Simulation summary

formula, symmetry, system, method, remark, result
TiSi (titanium monosilicide), No. 62, "Ni diffusing by the vacancy mechanism, Si-site substitution plus Si vacancy, b < c < a cell convention", r²SCAN, not checked against measurements, binding energy of the solute–vacancy pair (positive values mean binding) 0.12 eV
rock-salt MgO with 2 Nb for Mg and 6 Li for Mg in 16 formula units, -, "lowest arrangement found, stress-free, space group Fmmm", r2SCAN+rVV10, not checked against measurements, theoretical Eg 3.55 eV
low quartz (silicon(IV) oxide), -, "Liᵢ-N_O pair, charge +1, spin 1/2, about C1 symmetry, nucleus: Si with 3 O at 1.59 to 1.64 Å, 1 N at 1.72 Å and 1 Li at 2.58 Å, 1.72 Å from the atom with the most spin", PBEsol on HSE06 geometries, the isotropic part lacks core polarization, Fermi-contact hyperfine coupling a for silicon-29 31.4 MHz; silicon-29 dipolar hyperfine coupling constant (A∥ − A_iso)/2 -0.57 MHz
aqueous-phase [CuBr₂(H₂O)₃], -, "five-coordinate square pyramid, doublet state", B3LYP-D4/C-PCM with no outer waters, -, Cu–Br bond distance 2.457 angstrom; minimum Cu–O(H2O) bond distance 2.037 angstrom; longest Cu–O(H2O) bond 2.314 angstrom
wurtzite gallium mononitride, -, "Mn_Ga-As_N pair, charge -1, spin 5/2, about C3v symmetry, nucleus: Ga with 4 N at 1.90 to 1.99 Å, 2.84 Å from the atom with the most spin, mean of 3 alike", HSE06, -, ⁶⁹Ga quadrupolar coupling constant CQ 9.64 MHz; EFG asymmetry parameter η 0.50; Voronoi spin population of the atom 0.007 electrons; local p-channel spin population (PAW-sphere projection) -0.002 electrons; d contribution to the site's PAW-sphere spin magnetisation 0.004 electrons
sinoite (disilicon dinitride oxide), -, "P_Si-B_Si pair, charge +1, spin 1/2, about C1 symmetry, nucleus: P with 1 O at 1.56 Å and 3 N at 1.63 to 1.66 Å, part of the defect, 4.17 Å from the atom with the most spin", HSE06, not fully relaxed, Voronoi spin population of the atom 0.001 electrons; local p-channel spin population (PAW-sphere projection) 0.001 electrons
baddeleyite (zirconium(IV) oxide), -, "Fᵢ-F_O pair, charge +1, spin 1/2, on the O site with 3 Zr at a mean 2.09 Å, about C1 symmetry, nucleus: Zr with 7 O at 2.06 to 2.32 Å and 1 F at 2.18 Å, 2.24 Å from the atom with the most spin", DD-PBE0 on HSE06 geometries, the isotropic part is numerically unsure by about 3 MHz; the isotropic part lacks core polarization, isotropic ⁹¹Zr HFCC 2.67 MHz
amorphous Ga-Zn oxide (Ga:Zn = 5:1), -, "Ga atom (bonded to 4 O; 3.80 Å from the defect) at an O vacancy holding one H (charge -1; as H on metal; the missing O was bonded to 2 Ga and 1 Zn; nearest metals Ga at 1.4 Å, Ga at 1.8 Å, Zn at 2.8 Å, Ga at 3.2 Å and Ga at 3.3 Å)", HSE06 on r2SCAN geometries, such values missed their lab check; a learned potential made the glass; metals trap two of the electrons, quadrupole interaction constant C_Q of the ⁷¹Ga nucleus 19.8 MHz
monoclinic hafnium(IV) oxide, No. 14, "Si_Hf-Nb_Hf pair, spin magnetic moments of 2 and 1 μB in charge states -1 and -2, respectively, metastable in charge state -2", HISS, from an extrapolated curve; such values missed their lab check, "E(q = -2, Req of q = -1) − E(q = -2, Req of q = -2) 0.82 eV; Huang–Rhys factor in charge state -2, starting from the geometry of charge state -1 23"
MgZnO₂ in space group Pmc2₁ doped to 1.3×10²¹ cm⁻³ with F on the O sublattice (3.12% of sites), -, "ordered alloy, periodic array of neutral dopants, site beside 2 Mg and 2 Zn, at the undoped r2SCAN lattice, site symmetry m, no spin-orbit coupling", TASK on r2SCAN geometries, "the same calculation in HSE06 missed its lab check; another form is close in energy, and other methods may prefer it", "Fermi energy EF above the valence-band maximum (VBM) 4.633 eV; increase in the optical gap ΔEg,opt 0.866 eV; optical effective mass of the conduction electrons 0.526 mₑ; unscreened plasma frequency 1.86 eV"
CH₂CH(O)CCH* + O* → CHCCH(CH)O* + OH* on Rh(100), -, -, rev-vdW-DF2, not checked against measurements, reaction energy with each species adsorbed separately -0.05 eV
"Si(100)-(2×1), with one H on each dimer atom", -, "band of the symmetric N-C stretch of CH2 bonded to C and N (mixed with the C-C stretch of CH3 bonded to C; rock of CH3 bonded to C; the higher in wavenumber of 2 such; one mode per cell) at the reacting site after the step Si-H* + Hf(NEt2)4 → Si-Hf(NEt2)3* + HNEt2, 1.2 nm² cell", GGA-PBEsol, "not checked against measurements; the product may have lower forms; rough, from few k-points", IR intensity per cell summed over both in-plane directions 49 km/mol
"CH₂OH(ads) → CHOH(ads) + H(ads) on HfSi(210) (Si termination, b < c < a setting)", -, -, optB88-vdW//rev-vdW-DF2, not checked against measurements, reaction energy with each species adsorbed separately 0.00 eV
cubic boron nitride, -, "Si_B-Si_B pair, charge-state-specific ground-state geometry", r²SCAN, the pair may not be bound; not checked against measurements, "minimum principal component of the elastic dipole tensor, charge state +2, Fermi level at the valence band maximum (positive for expansion) 34.3 eV; second-largest principal value of the elastic dipole tensor Pij at q = +2 with the Fermi level at the valence band edge (positive sign for expansion) 34.7 eV; elastic dipole tensor, max. principal value (q = +2, EF at VBM, > 0 for expansion) 34.8 eV"
the reaction Mo(C6H6)2* → Mo(cyclo[CCHCHCHCHCH])(C6H6)* + H* on Mo(321) precovered with 10.8 H per nm², -, 1.67 nm² cell, optB88-vdW//rev-vdW-DF2, "the same calculation in rev-vdW-DF2 missed its lab check on clean surfaces' barriers; an adsorbate's ring lies on the surface, and has nearly left its metal", Ea from the adsorbed reactant 0.72 eV
bare monoclinic ZrO2(-111), -, "reaction Zr* + 4 iPrOH(g) → Zr vacancy holding 4 H + Zr(OiPr)4(g) at a top Zr atom (originally bonded to 6 O), 1.33 nm² cell", HSE06-D3(BJ)//r2SCAN+rVV10, r2SCAN+rVV10 missed its lab check on which materials etch; the last uptake includes an O atom's return to its site, net reaction energy per atom removed -0.48 eV
pre-reaction complex of the gas-phase oxidative addition RuCl₄ + H₂O → RuH(OH)Cl₄, -, S = 0, PW6B95-D3(BJ)//ωB97X-D3(BJ), not checked against measurements; a ground state's spin is unsure, ΔH(298 K) relative to separated reactants -51.4 kJ/mol
gas-phase dissociation LaH(OiPr)2 → LaH(OiPr) + OiPr, -, -, r2SCAN-D4//ωB97X-D3(BJ), not checked against measurements, BDE(0 K) 4.61 eV
clean Ge(100)-p(2×2) with buckled dimers, -, "C atom (in C6H18HfN3; bonded to 3 H and N; C-N 1.45 Å; one of 2 alike) of the adsorbed product of the step Hf(NMe2)3* → Hf(NMe2)2* + NMe2* (earlier: Hf(NMe2)4 dissociates at its bond to NMe2), at a coverage of 0.78/nm²", r2SCAN+rVV10, the product may have lower forms, shortest C-H bond distance 1.09 angstrom; C-H bond length (max) 1.10 angstrom; height above the topmost non-hydrogen atom of the adsorbate-free surface 2.1 angstrom
amorphous In-Ga-Zn-O (In:Ga:Zn = 3:1:1), -, "In atom (with a share of the trapped electrons; neighbours O at 2.12, 2.19, 2.21, 2.27 and 2.34 Å; nearest metal In at 2.93 Å; 2.08 Å from the defect) at an O vacancy (charge 0; the missing O was bonded to 3 In and 1 Zn; nearest metals In at 2.0 Å, In at 2.1 Å, Zn at 2.5 Å, In at 2.7 Å and Zn at 2.9 Å)", r²SCAN, "such values missed their lab check, which had only other elements; a learned potential made the glass; it may ionize in a larger cell", ¹¹⁵In NQCC (C_Q) -139 MHz; EFG asymmetry parameter η 0.13
regular indium–oxygen bond near the interface of Al₂O₃ on cation-terminated In₀.₅Ga₀.₅As(001), -, "0.5 Å into the amorphous Al2O3 from interface 1, the upper cation-terminated (001) face of In0.5Ga0.5As against Al2O3, total charge 0, reaction: among the atoms of In-O + HF, a step that breaks In-O and F-H and forms O-H", r²SCAN, one path at one site in one model; not checked against measurements, total-energy change from initial to final state -1.08 eV
zinc-blende carborundum, -, "Cu_Si, 3C polytype, charge -1, spin 1, about C3v symmetry, nucleus: C with 3 Si at 1.82 Å and 1 Cu at 1.99 Å, 1.99 Å from the atom with the most spin", HSE06, -, ¹³C Fermi contact term a -2.76 MHz; ¹³C anisotropic hyperfine parameter b (A∥ = a + 2b) -0.56 MHz; Voronoi spin population of the atom 0.034 electrons; local p-channel spin population (PAW-sphere projection) 0.018 electrons
CdTe (F-43m) with Sb replacing 6.25% of the Te atoms (9.0×10²⁰ cm⁻³), -, "without spin-orbit coupling, r2SCAN+rVV10 cell size and shape kept as before doping, periodically spaced neutral dopants", HSE06 on r2SCAN geometries, not checked against measurements, hole Fermi energy Ev − EF of the undoped host at equal hole density in the rigid-band approximation 0.206 eV; density of states at the Fermi energy for a rigid-band model of the pristine host with equal hole density 6.9e+21 per eV per cm³
"fluorinated wurtzite ZnO(10-10), with 11.9 F per nm²", -, "Cl atom (bonded to 2 Zn of the surface) of reacted ZrCl4 (split into Cl3F2Zr (with F2 from the slab, on O and Zn) and Cl (on Zn)), coverage 0.75 per nm²", r2SCAN ΔSCF on r2SCAN+rVV10 geometries, "not checked against measurements; the surface is metastable, as it has a lower form; other products may be lower", "Cl 2p3/2 binding energy minus that of Cl bonded to Zr in gaseous ZrCl₄ -0.25 eV; initial-state component of the Cl 2p3/2 binding energy shift with respect to Cl bound to Zr in gaseous ZrCl₄ 0.91 eV; Cl 2p3/2 BE shift due to final-state effects, referenced to Cl bound to Zr in ZrCl₄ vapor -1.16 eV"
step Ru(acac)2(CO)₂* → Ru(CH₃C(O)CHC(CH₂)O)(acac)(CO)₂* + H* on an Ru(101̄5) slab carrying 4.1 preadsorbed CH₃ per nm², -, "1.69 nm² cell, acac: acetylacetonate", optB88-vdW//rev-vdW-DF2, the same calculation in rev-vdW-DF2 missed its lab check on clean surfaces' barriers; it binds differently on the clean surface, difference in gas-referenced transition-state energy between the covered and clean surfaces (covered − clean) 1.12 eV
zinc-blende gallium monoarsenide, -, "Sn_Ga-N_As pair, charge-state-specific ground-state geometry", HSE06, -, "relaxation volume ΔV_rel of the 0 charge state -14.6 Å^3; biaxial strain coefficient of the formation energy, (001) plane, tensile strain positive, charge state q = 0 76 meV/%; strain sensitivity of the defect formation energy under [110] uniaxial tensile stress, signed minimum over orientations (q = 0) 12 meV/%; strain derivative of the defect formation energy for uniaxial stress along [110] (tensile strain positive), charge state 0, maximum over defect orientations 62 meV/%"
"single N adatom on bare CoSi2(111), ending in a Si-Co-Si trilayer", -, -, rev-vdW-DF2, the same calculation in r2SCAN+rVV10 missed its lab check on barriers, lowest hopping diffusion barrier 0.582 eV
a bilayer of H-MoSTe (S-Mo-Te from the bottom) on H-MoSTe (Te-Mo-S from the bottom) sliding from AbA BaB to AbA CbC stacking, -, "sites lettered from the bottom, anions in capitals", r2SCAN+rVV10, not checked against measurements, lattice constant (fixed at the monolayer value) 3.350 angstrom; magnitude of the electrostatic potential step across a lone H-MoSTe layer on this lattice 1.521 V; interlayer binding energy (in AbA CbC stacking) 21.89 meV/Å²; activation barrier Ea along the sliding path from AbA CbC stacking 17.97 meV per unit cell; sliding barrier per area (out of AbA CbC stacking) 1.849 meV/Å²; interlayer slip barrier from AbA BaB stacking 13.39 meV per unit cell
amorphous In-Ga-Zn-O (In:Ga:Zn = 1:1:4), -, "O atom (bonded to 1 In and 3 Zn; 2.96 Å from the defect) at an O vacancy (charge 0; the missing O was bonded to 4 Zn; nearest metals Zn at 1.6 Å, Zn at 1.9 Å, Zn at 1.9 Å, Zn at 3.0 Å and In at 3.6 Å)", r²SCAN, such values missed their lab check; a learned potential made the glass, ¹⁷O C_Q 1.62 MHz; EFG asymmetry parameter η 0.64
pristine Cu(111), -, "one impact of a neutral 25 eV O atom, θ = 0°, trajectory passing 0.71 Å from one outermost Cu and 1.90 Å from a second outermost Cu, substrate at 0 K, snapshot at the projectile's peak force", RPBE on r2SCAN geometries, "not checked against measurements; one trajectory, not a mean", potential energy change ΔE_pot from the resting slab and far-off projectile 11.03 eV
amorphous In-Ga-Zn-O (In:Ga:Zn = 2:3:1), -, "O atom (bonded to 3 In and 1 Zn at 1.98 to 2.24 Å), quenched sample no. 3, free of defects", HSE06 on r2SCAN geometries, such values missed their lab check; a learned potential made the glass, ¹⁷O C_Q 2.25 MHz
hexagonal lanthanum sesquioxide, -, "Zr_La-Ge_La pair, charge +2, atom: O with 1 Ge at 1.81 Å, 1 Zr at 2.20 Å and 2 La at 2.55 Å, 1.8 Å from the defect", PBEsol ΔSCF on r2SCAN geometries, such values missed their lab check, oxygen 1s core-electron binding energy minus its value at the same site in the defect-free lattice 1.37 eV; ΔEB(O 1s) relative to the perfect-crystal O site average 1.50 eV